Computed values

Within PBEsol, a neutral O vacancy defect (v_O) (site 5 of 6) in NbZrHf2O8 (space group Amm2) (24-atom host supercell) is found to have a mean radial displacement of the defect's first coordination shell (positive outward) of -0.055 Å and a maximum displacement of a host atom from its unrelaxed position of 0.384 Å.

Within PBE, neutral Nb on the Ta site (Nb_Ta) (5-fold site) in NbTaO5 (space group Pmm2) (28-atom host supercell) is found to have a mean radial displacement of the defect's first coordination shell (positive outward) of -0.008 Å and a maximum displacement of a host atom from its unrelaxed position of 0.013 Å.

Within r2SCAN, a neutral As vacancy defect (v_As) (site 2 of 3) in Ga5As3Sb2 (space group Cm) (30-atom host supercell) is found to have a mean radial displacement of the defect's first coordination shell (positive outward) of -0.259 Å and a maximum displacement of a host atom from its unrelaxed position of 0.405 Å.

Within PBE, neutral Co on the Fe site (Co_Fe) in Co2FeMoP2 (space group P-62m) (36-atom host supercell) is found to have a mean radial displacement of the defect's first coordination shell (positive outward) of -0.003 Å and a maximum displacement of a host atom from its unrelaxed position of 0.017 Å.

Within PBE, a neutral Pt vacancy defect (v_Pt) (next to 8 Pt and 4 Ru) in Pt4Ru (space group I4/mmm) (25-atom host supercell) is found to have a mean radial displacement of the defect's first coordination shell (positive outward) of -0.044 Å and a maximum displacement of a host atom from its unrelaxed position of 0.056 Å.

A neutral Sn vacancy defect (v_Sn) in SnGeSe4 (space group I-4) ((001)-oriented, in-plane biaxial strain of +0.8%, supercell size 30 atoms) was studied in PBEsol, where its mean radial displacement of the defect's first coordination shell (positive outward) equals -0.540 Å and its maximum displacement of a host atom from its unrelaxed position equals 1.623 Å.

Within PBE, a neutral O vacancy (site 8 of 8) in Hf2ZrTiO8 (space group Pmm2) (24-atom cell) is found to have a mean radial displacement of the defect's first coordination shell (positive outward) of 0.011 Å and a maximum displacement of a host atom from its unrelaxed position of 0.051 Å.

A neutral Se vacancy defect (v_Se) (site 5 of 6) in Pt3SnS2Se6 (space group P3m1) (36-atom host supercell) was studied in r²SCAN+D3(BJ), where its mean radial displacement of the defect's first coordination shell (positive outward) equals -0.013 Å and its maximum displacement of a host atom from its unrelaxed position equals 0.094 Å.

Within PBEsol, a neutral Ga vacancy in AlGaP2 (space group P-4m2) (32-atom cell) is found to have a mean radial displacement of the defect's first coordination shell (positive outward) of -0.114 Å and a maximum displacement of a host atom from its unrelaxed position of 0.115 Å.

Within PBEsol, a neutral Ga vacancy defect (v_Ga) (site 1 of 3) in Al3Ga3P2As4 (space group P3m1) (36-atom host supercell) is found to have a mean radial displacement of the defect's first coordination shell (positive outward) of -0.324 Å and a maximum displacement of a host atom from its unrelaxed position of 0.361 Å.

Within PBE, a neutral Pb vacancy in KPb2 (space group Fd-3m) (24-atom cell) is found to have a mean radial displacement of the defect's first coordination shell (positive outward) of 0.004 Å and a maximum displacement of a host atom from its unrelaxed position of 0.048 Å.

A neutral O vacancy defect (v_O) in BiY2O2 (space group I4/mmm) (25-atom host supercell) was studied in r2SCAN, where its mean radial displacement of the defect's first coordination shell (positive outward) equals 0.106 Å and its maximum displacement of a host atom from its unrelaxed position equals 0.111 Å.